{"compound": "amorphous SiO2 on amorphous InGaZnO4 (model 2)", "system": "Ga atom (bonded to 4 O at 1.82 to 1.89 Å; 3.7 Å from the defect's centre; 1.5 Å into the amorphous InGaZnO4 from the interface) at C on O's site with added F (charge +5; 4.4 Å into the amorphous InGaZnO4 from the interface) in a stack", "method": "r2SCAN ΔSCF on HSE06 geometries", "remark": "atoms' shifts narrowly missed their lab check; one small model of the interface; includes a wider rearrangement of the stack; an unsure alignment; atoms move off their sites", "gallium 2p binding energy minus its average over the interior of the amorphous InGaZnO4 lacking the defect [eV]": 1.49}
{"compound": "cubic gallium(III) phosphide", "system": "(V_P + H_i) complex, charge +2, atom: Ga with 1 H at 1.63 Å and 3 P at 2.36 Å, 1.6 Å from the defect", "method": "HSE06 ΔSCF on r2SCAN geometries", "remark": "such values missed their lab check, which had only other elements; one k-point can split like atoms by about 0.3 eV", "binding-energy shift of the Ga 2p photoemission peak from its position in the defect-free material [eV]": 0.49}
{"compound": "amorphous oxide of Ga and Zn in the atomic ratio 5:1", "system": "Ga atom (with a share of the trapped electrons; neighbours O at 1.85, 1.94, 2.01 and 2.19 Å; nearest metal Ga at 2.49 Å; 1.51 Å from the defect) at an O vacancy (charge 0; the missing O was bonded to 3 Ga; nearest metals Ga at 1.5 Å, Ga at 1.5 Å, Ga at 2.0 Å, Ga at 3.2 Å and Zn at 3.3 Å)", "method": "HSE06 ΔSCF on r2SCAN geometries", "remark": "not checked against measurements; a learned potential made the glass", "ΔBE(Ga 2p) relative to the Ga mean in the defect-free film [eV]": -0.76}